Computed values

Calculations on a Si atom (bonded to 3 Si at 2.36 to 2.49 Å; 2.1 Å from the defect's centre; 7.0 Å into the Si from the interface) at a Si vacancy (charge 0; 6.7 Å into the Si from the interface) in a stack of SiO$_{2}$ layer on the (110) surface of silicon with HSE06 ΔSCF (remark: atoms' shifts narrowly missed their lab check; one small model of the interface; the frozen core made Si's shifts 12% too large in test molecules) yield a change in the same atom's Si 2p binding energy on introducing the defect of 0.09 eV.
Calculations on a Si atom (bonded to 2 O at 1.59 to 1.62 Å and 2 N at 1.73 Å; bonded to the added O; 3.5 Å into the amorphous Si2N2O from the interface) at a Si dangling bond (backed by two N and one O) with added OH (charge 0; 3.9 Å into the amorphous Si2N2O from the interface) in a stack of Si2N2O on Si(001) with r2SCAN ΔSCF on HSE06 geometries (remark: atoms' shifts narrowly missed their lab check; one small model of the interface; the frozen core made Si's shifts 12% too large in test molecules; includes this model's interface dipole) yield a ΔE$_{B}$(Si 2p) referenced to the mean E$_{B}$ inside the Si without the defect of 2.77 eV.